Calculated properties

Q: What does GGA-PBE give for CdHgBeTe3 (P3m1) (+1.5% uniaxial strain along [1-100], other dimensions held)?
A: The m_e* is 0.05 mₑ.

Q: What does GGA-PBEsol give for hexagonal MgS (P63mc) (-1% biaxial strain in the (0001) plane)?
A: The m_e* is 0.25 mₑ.

Q: What does GFN1-xTB (tight binding) give for GeSi9 (Cm) (+2% uniaxial strain along [010])?
A: The m_e* is 0.37 mₑ.

Q: What does GGA-PBE give for trigonal ordered AlIn0.5Ga0.5O3 (P-3m1)?
A: The m_e* is 0.28 mₑ.

Task: estimate the GGA-PBEsol result for orthorhombic MgCl2 (Ibam).
Answer: m_e* 0.40 mₑ

Task: estimate the GGA-PBEsol result for monoclinic ordered Sn0.5Si0.5O2 (P21) (+3.6% shear strain between [100] and [010]).
Answer: m_e* 0.53 mₑ

Task: estimate the DFT-LDA result for SnCd4S4Se (I-4m2).
Answer: m_e* 0.17 mₑ

Task: estimate the r²SCAN result for trigonal ScCu2InO4 (P-3m1).
Answer: m_e* 0.52 mₑ

Task: estimate the PBE+D3 result for InGa3Al2N6 (P3m1).
Answer: m_e* 0.19 mₑ

Q: What does GGA-PBE give for tetragonal ordered Hf0.25Zr0.75O2 (P-4m2)?
A: The m_e* is 0.88 mₑ.

Q: What does GGA-PBE give for monoclinic ScInO3 (C2/m)?
A: The m_e* is 0.42 mₑ.

Task: estimate the GFN1-xTB (tight binding) result for orthorhombic ordered W0.25Mo0.75S2 (Imm2) (+0.75% uniaxial strain along [100]).
Answer: m_e* 0.83 mₑ